{"compound": "LaNb3O9", "space_group": "C2", "method": "r²SCAN", "refractive index for light polarized along the b axis": 2.266, "n for E ∥ (θ = 20° from z, φ = 0° from x)": 2.294, "n for E ∥ (θ = 70° from z, φ = 180° from x)": 2.323}
{"compound": "TbMoO4Cl", "space_group": "C2/m", "system": "electrons", "method": "HSE", "thermoelectric power (TEP) at room temperature with doping of 1e+18 per cubic centimetre [μV/K]": -533, "thermoelectric power (TEP) at room temperature with doping of 1e+19 per cubic centimetre [μV/K]": -336, "thermoelectric power (TEP) at room temperature with doping of 1e+20 per cubic centimetre [μV/K]": -154, "thermoelectric power (TEP) at room temperature with doping of 1e+21 per cubic centimetre [μV/K]": -39}
{"compound": "beta-silver(I) telluride", "space_group": "P21/c, monoclinic", "method": "r²SCAN", "remark": "without LO-TO splitting", "maximum zone-center phonon frequency (no LO-TO splitting) [cm^-1]": 139}
{"compound": "Ba2NdNbO6 (barium neodymium niobate)", "space_group": "Fm-3m, cubic", "system": "hole transport", "method": "HSE", "thermoelectric power (TEP) at room temperature with doping of 1e+18 per cubic centimetre [μV/K]": 753, "thermoelectric power (TEP) at room temperature with doping of 1e+19 per cubic centimetre [μV/K]": 555, "thermoelectric power (TEP) at room temperature with doping of 1e+20 per cubic centimetre [μV/K]": 358, "thermoelectric power (TEP) at room temperature with doping of 1e+21 per cubic centimetre [μV/K]": 170}